Calculated properties

Within RPBE//rev-vdW-DF2, the conversion of adsorbed CH₃C(CH)N and adsorbed oxygen into adsorbed CH₂C(CH)N and adsorbed OH on Mo(111) (remark: not checked against measurements) is found to have a ΔE_rxn (species adsorbed separately) of 0.75 eV.

Within HSE06 hybrid DFT, a near-interface Si dangling bond with two C and one N back-bonds at nitrided SiO₂ on 4H-SiC(112̄0) (0.7 Å on the 4H-SiC side of interface 2) (remark: one site in one model; this method failed its lab check) is found to have an optical transition level for charge 0 → -1 above E_V of 4H-SiC of 3.52 eV, a reorganisation energy released in charge state -1 after vertical charge transition from 0 of 0.75 eV, an optical transition level for charge -1 → 0 above E_V of 4H-SiC of 1.83 eV, a reorganisation energy released in charge state 0 after vertical charge transition from -1 of 0.93 eV and a configuration coordinate displacement ΔQ for the 0/-1 transition of 1.7 amu^½ Å.

Within RPBE//r²SCAN+rVV10, the ligand transfer F* + Hhfac → hfac* + HF, which hands hfac to a top Hf atom (originally bonded to 5 F and 1 O) on amorphous HfO₂ with 6.7×10¹⁴ F atoms/cm² (cell area 1.19 nm²) (remark: r2SCAN+rVV10 missed its lab check on barriers; a higher saddle may lie on the way; a lower path may exist; one patch of a glass that a learned potential made; the barrier may be largely the molecule's release from another site; the surface is metastable, as it has a lower form) is found to have an E(TS) − E(adsorbed state) of 0.48 eV, an apparent activation barrier relative to the separated reactants of 0.83 eV, a reverse reaction barrier with the products still adsorbed of 0.04 eV and an effective activation energy E_a,eff (largest uphill climb from any state to a later one, desorption included) of 0.83 eV.

lone potassium adatom on suspended monolayer 1H-WS₂ with one W and three of its coordinating S atoms missing, cut from the upper surface was studied in r²SCAN+rVV10 (remark: this method missed its lab check), where its E_ads at the most favorable site, referenced to the isolated atom, positive for binding equals 2.89 eV, its transition-state energy relative to the isolated atom, for passage through the sheet equals 0.56 eV, its energy change on moving one K atom from the bulk to its most stable site equals -1.97 eV, its E_TS for penetration vs. bulk K equals 1.48 eV, its most favorable site energy, adatom on the perfect sheet as reference equals -1.41 eV and its transition-state energy for passing through the sheet, relative to an adatom on the pristine sheet equals 2.04 eV.

An O atom (bonded to 4 In at 2.12 to 2.40 Å) in amorphous InZnO_x (In/Zn = 2/1) (quenched structure 2, no defects) was studied in HSE06 on r²SCAN geometries (remark: such values missed their lab check; a learned potential made the glass), where its NQCC C_Q for ¹⁷O equals 3.19 MHz.

the aqueous-phase hydrolysis of the Sn-O linkage by H₃O⁺ in the Sn(OH)₃-OSn(OH)₃ cluster representing SnO₂ (1 further explicit water, etchant at 1 mol/L, hydrolysis) was studied in ωB97M-V/SMD//B3LYP-D4 (remark: this method missed its lab check; includes the metal's uptake of water; the metal may hold too few waters; with so few waters the separated reactants lie too high, so the etchant seems too reactive; forms with a further bridge, which can be much lower, were left out), where its free energy of the pre-reaction complex with respect to the isolated reactants at 25 °C equals -48.8 kJ mol⁻¹, its Gibbs free energy of activation for Sn–O bond cleavage at 25 °C relative to the separated reactants equals -14.0 kJ mol⁻¹ and its ΔG(separated reactants → product complex) at 25 °C equals -15.5 kJ mol⁻¹.

The ligand transfer F* + AlCl(CH3)2 → Cl* + AlF(CH3)2, which hands Cl to a top Hf atom (originally bonded to 6 F) on HfF4(100) (1.52 nm² cell) was studied in r²SCAN+rVV10, where its chlorine-hafnium distance in the transition-state geometry, for the bond that forms equals 2.42 angstrom, its aluminum-fluorine distance in the transition-state geometry, for the bond that forms equals 1.81 angstrom, its r(Al-Cl) at the TS, bond broken equals 2.73 angstrom, its r(F-Hf) at the TS, bond broken equals 2.12 angstrom and its lower bound on ν‡, the imaginary frequency at the saddle point equals 114 cm⁻¹.

Within harmonic transition-state theory on optB88-vdW//rev-vdW-DF2, the formation of SiH₃* and HCl* from SiH₄* and Cl* on the Si-terminated (011) facet of PtSi (unit cell with b < a < c) (remark: the same calculation in rev-vdW-DF2 missed its lab check on barriers; a lower path, on which other bonds change too, may exist) is found to have a log10 of the forward rate coefficient in s⁻¹ per surface site at 200 °C, for unit coverages of the reactants of -3.8, a log10 of the forward rate coefficient in s⁻¹ per surface site at 300 °C, for unit coverages of the reactants of -1.1, a log10 of the forward rate coefficient in s⁻¹ per surface site at 400 °C, for unit coverages of the reactants of 0.8 and a lg(k_rev/s⁻¹) at 300 °C, site-normalised, unit coverages of 4.7.